V2OF7 (space group Pc) was studied in r2SCAN+U+rVV10, where its electron band mass equals 20.00 m0.
Within r2SCAN+rVV10, sodium protactinium plutonium selenide (Na<sub>3</sub>PaPu<sub>3</sub>Se<sub>8</sub>) (space group R-3m) is found to have an electron band mass of 30.00 m0.
Within r2SCAN+rVV10, cesium cadmium zinc phosphide (Cs<sub>2</sub>CdZnP<sub>2</sub>) (space group Ibam) is found to have an electron band mass of 0.28 m0.
Within DFT-r2SCAN, cesium mercury fluoride (Cs<sub>4</sub>Hg<sub>3</sub>F<sub>10</sub>) (space group I4/mmm) is found to have an electron band mass of 0.54 m0.
C<sub>12</sub>H<sub>23</sub>NO<sub>6</sub> (space group P1) was studied in r2SCAN+rVV10, where its electron band mass equals 32.00 m0.
CsMo(AsO<sub>4</sub>)<sub>2</sub> (space group P-1) was studied in r2SCAN+U, where its electron band mass equals 5.40 m0.
Within DFT-r2SCAN, Pr<sub>2</sub>NF<sub>3</sub> (space group C2/m) is found to have an electron band mass of 2.60 m0.
Cs5AtCl4 (space group I4/m) was studied in r2SCAN+rVV10, where its electron band mass equals 0.39 m0.